LuBiO3 [R-3], carriers: electrons by PBEsol, with HSE06's band energies -> electron mobility along the highest-mobility axis (full matrix elements) 49 cm²/Vs, ab-plane electron mobility μe for tetragonal, trigonal or hexagonal symmetry 16 cm²/Vs, electron mobility along the c axis 49 cm²/Vs, electron weighted mobility μw (mobility × DOS mass^(3/2)) 29 cm²/Vs, electron momentum relaxation time 13 fs, abs(S) at ne = 10¹⁸ cm⁻³ (same model) 440 uV/K
beta-beryllium nitride, carriers: electrons by PBEsol, with HSE06's band energies -> electron mobility along the highest-mobility axis (full matrix elements) 470 cm²/Vs, ab-plane electron mobility μe for tetragonal, trigonal or hexagonal symmetry 370 cm²/Vs, μe ∥ c in a uniaxial crystal 470 cm²/Vs, electron weighted mobility μw (mobility × DOS mass^(3/2)) 250 cm²/Vs, electron momentum relaxation time 78 fs, abs(S) at ne = 10¹⁸ cm⁻³ (same model) 400 uV/K
CdZn3Se4 [P63mc], carriers: electrons by PBEsol, with HSE06's band energies -> electron mobility along the highest-mobility axis (full matrix elements) 840 cm²/Vs, ab-plane electron mobility μe for tetragonal, trigonal or hexagonal symmetry 800 cm²/Vs, μe ∥ c in a uniaxial crystal 840 cm²/Vs, electron weighted mobility μw (mobility × DOS mass^(3/2)) 39 cm²/Vs, electron momentum relaxation time 65 fs, abs(S) at ne = 10¹⁸ cm⁻³ (same model) 210 uV/K
wurtzite aluminum antimonide, carriers: electrons by PBEsol, with HSE06's band energies -> electron mobility along the highest-mobility axis (full matrix elements) 270 cm²/Vs, ab-plane electron mobility μe for tetragonal, trigonal or hexagonal symmetry 270 cm²/Vs, μe ∥ c in a uniaxial crystal 170 cm²/Vs, electron weighted mobility μw (mobility × DOS mass^(3/2)) 250 cm²/Vs, electron momentum relaxation time 40 fs, abs(S) at ne = 10¹⁸ cm⁻³ (same model) 500 uV/K